Simulation summary

crystal	method	remark	E(substitutional W) − E(most stable W state there) [eV]	E(W_Ru + V_Ru pair) − E(most stable W state there) [eV]
W migration in bulk Ru	RPBE	the same calculation in r2SCAN missed its lab check	0.00	2.65